compound	symmetry	theory	result
WMoSe2S2	P-3m1	r2SCAN+rVV10	spontaneous polarization 0.0 μC/cm²
SrB2Se6	Cmc21	r2SCAN+rVV10	spontaneous polarization 8.2 μC/cm²; upper bound on the polarization switching barrier 4.7 meV/atom; upper bound on the polar well depth 4.7 meV/atom; upper limit of the intrinsic coercive field 6.0 MV/cm; total-energy difference E(nonpolar reference) − E(polar) 4.7 meV/atom
CdZn4S5	P3m1	DFT-r2SCAN	spontaneous polarization 63.0 μC/cm²; upper bound on the polarization switching barrier 183 meV/atom; upper bound on the polar well depth 183 meV/atom; upper limit of the intrinsic coercive field 45.6 MV/cm; total-energy difference E(nonpolar reference) − E(polar) 183 meV/atom
Sr2BiGaS5	Cmc21	r2SCAN+rVV10	spontaneous polarization 27.5 μC/cm²; upper bound on the polarization switching barrier 177 meV/atom; upper bound on the polar well depth 162 meV/atom; upper limit of the intrinsic coercive field 107 MV/cm; total-energy difference E(nonpolar reference) − E(polar) 162 meV/atom